Computed values

According to r²SCAN+rVV10, orthorhombic CdTe₂ (space group Pnnm) has an energy of formation of -0.26 eV per atom.
According to r²SCAN+rVV10, orthorhombic Ba₃PbO (space group Imma) has an energy of formation of -1.65 eV per atom.
At the OFR2 level, monoclinic Ti₃NbMo₂Ga₅Ge₇ (space group C2) shows an energy of formation of -0.31 eV per atom.
At the DFT-r2SCAN level, orthorhombic K₂BaAu₄ (space group Immm) shows an energy of formation of -0.51 eV per atom.
At the r²SCAN+rVV10 level, trigonal K₃CaY₃Sc₆Ni₆Bi₈Se₃ (space group P3m1) shows an energy of formation of -0.97 eV per atom.
At the DFT-r2SCAN level, tetragonal Mg₂HfPd₂ (space group I4/mmm) shows an energy of formation of -0.60 eV per atom.
According to DFT-PBEsol, chalcopyrite CuAlTe₂ has an energy of formation of -0.29 eV per atom.
According to DFT-r2SCAN, RhSnF7 (space group Pnna) has an energy of formation of -2.22 eV per atom.